Simulation summary

Crystal  Case  Method  Remark  Result
SiBr2 adsorbate on Mo(110)  -  RPBE//rev-vdW-DF2  the same calculation in rev-vdW-DF2 missed its lab check; some starts fell apart, so it may be short-lived  adsorption energy E_ads (negative = bound) -2.40 eV; energy of formation from HBr(g), SiH4(g) and H2(g) -2.53 eV
SO2 on Si(111) terminated by one H atom per surface Si atom  adsorbed without dissociation, 0.87/nm²  rev-vdW-DF2//r2SCAN+rVV10  not checked against measurements  adsorption energy (negative if bound) -0.18 eV
TiCl4 on the Si-terminated TiSi2(111) slab (Strukturbericht C54, initial Cl adatom density 10.3 per nm²)  supercell area of 1.36 nm²  optB88-vdW//rev-vdW-DF2  the same calculation in rev-vdW-DF2 missed its lab check on clean surfaces; the surface itself rearranges; the layer rearranges into a lower form than its reference; it may split as it lands; may include a further rebuilding of the surface  adsorption energy E_ads (negative = bound) -0.62 eV
MoCl5 adsorbate on a bare m-HfO2(-111) slab  adsorbed without dissociation, 0.76/nm²  HSE06-D3//r2SCAN+rVV10  not checked against measurements; at best metastable, as a reacted form is lower in r2SCAN+rVV10  adsorption energy (negative if bound) -3.81 eV
aniline adsorbed on amorphous SiO2 with 4.1 OH per nm²  coverage 0.69 per nm², intact  RPA@PBEsol//r2SCAN+rVV10  the same calculation in CCSD(T)-corrected RPA+rSE missed its lab check; one small patch, and a learned potential made the glass; the surface is metastable, as it has a lower form  adsorption energy (negative if bound) -0.85 eV
Si-precovered Ru(0001) (11.8 Si per nm²) with adsorbed Si2H6  supercell area of 1.02 nm²  r2SCAN+rVV10//rev-vdW-DF2  the same calculation in rev-vdW-DF2 missed its lab check on clean surfaces; the layer has a lower arrangement that the search missed  adsorption energy E_ads (negative = bound) -0.39 eV
CF4 adsorbate on 4H-SiC(0001) with a complete Si–OH termination layer  adsorbed without dissociation, 1.02/nm²  HSE06-D3//r2SCAN+rVV10  not checked against measurements; an idealized termination  adsorption energy (negative if bound) -0.14 eV
(dimethylamino)trimethylsilane adsorbed on clean Cu(111)  adsorbed without dissociation, 1.14/nm²  rev-vdW-DF2  the same calculation in r2SCAN+rVV10 missed its lab check  adsorption energy (negative if bound) -0.70 eV
atomic H adsorbed on hydroxylated α-Al2O3(0001), with 5.1 terminal OH and 5.1 bridging OH per nm²  surface coverage 0.73 /nm²  r2SCAN+rVV10  not checked against measurements  adsorption energy (negative if bound) -0.24 eV; energy of adsorption from half an isolated H2 molecule 2.10 eV
WF6 adsorbed at the bare (100) facet of TiN  adsorbed without dissociation, 0.86/nm²  rev-vdW-DF2  the same calculation in r2SCAN+rVV10 missed its lab check  adsorption energy (negative if bound) -2.95 eV
AlMe3 adsorbed on fluorinated wurtzite ZnO(10-10), with 11.9 F per nm²  adsorbed without dissociation, 0.75/nm²  HSE06-D3//r2SCAN+rVV10  not checked against measurements; counts from the monomer, though the vapour can be largely dimers; the surface is metastable, as it has a lower form; a bond of the surface opens  adsorption energy (negative if bound) -1.60 eV
CH3F on the Si-terminated IrSi(011) surface (axes b < a < c)  -  rev-vdW-DF2  this method missed its lab check  adsorption energy E_ads (negative = bound) -0.34 eV; energy of formation from CH4(g), HF(g) and H2(g) 0.77 eV